{"compound": "pristine Cu(111)", "system": "Cl atom (bonded to 3 Cu of the surface) of the adsorbed product of the step BCl3 → BCl2* + Cl*, adsorption density 1.14 nm⁻²", "method": "r2SCAN on r2SCAN+rVV10 geometries", "remark": "the product may have lower forms", "ground-state QTAIM charge of Cl [e]": -0.54, "QTAIM charge of Cl in the presence of the core hole, including the hole's charge [e]": -0.03, "adsorbate Bader electron gain in the core-hole state (overstates charge transfer)": 0.55}
{"compound": "In2Se2Te quintuple layer of α-In2Se3 type (Se-In-Te-In-Se from the top)", "system": "in a form that is polar, but stacked as AbBaC, on its own relaxed lattice", "method": "r2SCAN", "remark": "not checked against measurements", "relative energy (polar phase set to zero) [meV per 5-atom cell]": 1.35}
{"compound": "theta-Al2O3", "system": "Mg–Si complex (Mg_Al–Si_Al), charge -1, spin 1/2, on the Al site with 4 O at a mean 1.77 Å and the Al site with 6 O at a mean 1.93 Å, about C1 symmetry, nucleus: O with 1 Si at 1.71 Å and 2 Al at 1.82 to 1.84 Å, 1.71 Å from the atom with the most spin", "method": "PBEsol on HSE06 geometries", "remark": "this charge is never the stable one", "isotropic hyperfine interaction with the oxygen-17 nucleus [MHz]": -155, "¹⁷O anisotropic HFCC A_aniso (A∥ = A_iso + 2A_aniso) [MHz]": -13.3, "¹⁷O NQCC [MHz]": 3.73, "Voronoi spin population of the atom [electrons]": 0.096}
{"compound": "polar Pca2₁ HfO2 containing Sc on 6.25% of cation sites together with compensating O-site vacancies on 1.56% of O sites", "system": "epitaxially strained to the (111) plane of the polar phase at -1% biaxial strain, in its own lowest-energy orientation, single Hf30Sc2O63 SQS", "method": "HSE06 on r2SCAN+rVV10 geometries", "remark": "not checked against measurements", "highest occupied level relative to that of the polar Pca2_1 film, aligned at the anions [eV]": 0.00, "E_CBM − E_CBM(polar Pca21 film), aligned at the anions [eV]": 0.01}
{"compound": "zinc-blende SiGe", "space_group": "F-43m", "system": "B on Si's site next to interstitial F, an ordered alloy, charge -1, spin 1/2, about C3v symmetry, nucleus: Si with 4 Ge at 2.40 to 2.41 Å, 3.83 Å from the atom with the most spin, mean of 3 alike", "method": "r2SCAN on HSE06 geometries", "remark": "this charge is never the stable one; probably depends on the cell's size; rough, as it's sensitive to the k-mesh; the isotropic part lacks core polarization", "²⁹Si Fermi contact term [MHz]": -10.2, "b(²⁹Si) (A∥ = a + 2b) [MHz]": 0.15}
{"compound": "a-InGaZnO4 obtained at a quenching rate of 3 K ps⁻¹", "system": "O atom (bonded to 3 In and 1 Ga; 3.30 Å from the defect) at an O vacancy holding one H (charge +1; as H on metal; the missing O was bonded to 1 In, 1 Ga and 1 Zn; nearest metals Zn at 1.8 Å, In at 2.0 Å, Ga at 2.5 Å, Ga at 3.3 Å and In at 3.7 Å)", "method": "LAK on r2SCAN geometries", "remark": "such values missed their lab check; a learned potential made the glass", "¹⁷O NMR quadrupolar coupling parameter C_Q [MHz]": 3.24}
{"compound": "β-Si3N4(0001) with surface densities of 6.0 nm⁻² for NH2 and 6.0 nm⁻² for NH", "system": "band of the scissor of NH2 bonded to Hf (mixed with the scissor of NH2 bonded to Hf and Si; 2 modes per cell) at the reacting site after the step N-H* + N-Hf(NH2)3* → (N)2Hf(NH2)2* + NH3 (earlier: HfCl4 binds at N-H and loses Cl as HCl, then NH3 replaces the grafted group's Cl with NH2, releasing HCl (three times)), cell area 1.5 nm²", "method": "PBEsol", "remark": "not checked against measurements; the product may have lower forms", "IR band intensity per simulation cell (electric field along the surface normal) [km/mol]": 70}
{"compound": "gas-phase conversion of VCl4 to V(NH2NH)Cl3 via protonolysis by N2H4 with release of HCl", "method": "transition-state theory with Eckart tunneling on ωB97M-V//ωB97X-D3(BJ)", "remark": "this method missed its lab check on rates; overstated, as the saddle lies below the reactants", "log10 of the per-collision reaction probability at 100 °C in the high-pressure limit": -2.3, "log10 of the per-collision reaction probability at 200 °C in the high-pressure limit": -2.9, "log10 of the per-collision reaction probability at 300 °C in the high-pressure limit": -3.3, "log10 of the per-collision reaction probability at 400 °C in the high-pressure limit": -3.5}
{"compound": "near-interfacial O_i defect in an a-HfO2/a-InGaZnO4 stack", "system": "0.8 Å into the amorphous InGaZnO4 from interface 2, bonded to 1 Hf + 1 In + 1 O at charge +1, bonded to 1 Ga + 2 Hf at charge -2", "method": "HSE06", "remark": "one site in one model; includes a wider rearrangement of the stack; the defect moves or rebonds away from this site; its depth differs with its charge; this method missed its lab check", "effective Hubbard correlation energy U of the defect at charge 0 [eV]": 1.99}
{"compound": "the reaction CF2C(O)O* → CF2* + CO2* on Rh(100)", "method": "rev-vdW-DF2", "d_TS(C–C) of the breaking bond [Å]": 2.00, "magnitude of the imaginary frequency at the transition state in the rigid-slab approximation [1/cm]": 461, "q_ads(TS), net Bader charge [e]": -0.82, "ZPVE correction to the forward barrier height [eV]": -0.07}
{"compound": "amorphous-phase Ga2O3", "system": "Ga atom (bonded to 5 O; 3.27 Å from the defect) at an O vacancy (charge +2; the missing O was bonded to 3 Ga; nearest metals Ga at 1.7 Å, Ga at 2.0 Å, Ga at 2.8 Å, Ga at 3.3 Å and Ga at 3.3 Å)", "method": "r2SCAN", "remark": "such values missed their lab check; a learned potential made the glass; includes a lasting rearrangement of the glass", "C_Q(⁷¹Ga) [MHz]": 22.6, "electric-field-gradient (EFG) asymmetry η": 0.38}
{"compound": "amorphous Ga-Zn oxide (Ga:Zn = 1:5)", "system": "Zn atom (bonded to 4 O at 1.90 to 2.03 Å), defect-free, quenched sample 5", "method": "r2SCAN", "remark": "such values missed their lab check; a learned potential made the glass; the sign means little, as η is near 1", "⁶⁷Zn NQCC (C_Q) [MHz]": 17.9, "electric-field-gradient (EFG) asymmetry η": 0.96}